Task: estimate the PBEsol on HSE06 geometries result for a substitutional Pd impurity at the Si site (Pd_Si) in 4H-silicon carbide (P63mc, hexagonal) (4H polytype, charge 0, spin 1, on the hexagonal site of Si, about Cs symmetry, nucleus: C with 3 Si at 1.84 to 1.85 Å and 1 Pd at 2.10 Å, 2.1 Å from the atom with the most spin) (remark: the ground state is unsure).
Answer: isotropic ¹³C hyperfine coupling a 21.2 MHz, axial ¹³C hyperfine coupling b (A∥ = a + 2b) 11.7 MHz and net spin on the atom (in its Voronoi cell) 0.283 electrons

Task: estimate the PBEsol on HSE06 geometries result for Zr on a lattice site (Zr_C) in carbon (Fd-3m, cubic) (charge -1, spin 1/2, about D2d symmetry, nucleus: C with 4 C at 1.53 to 1.57 Å, 2.96 Å from the atom with the most spin, mean of 8 alike).
Answer: isotropic ¹³C hyperfine coupling a 9.17 MHz, axial ¹³C hyperfine coupling b (A∥ = a + 2b) 0.37 MHz and net spin on the atom (in its Voronoi cell) 0.010 electrons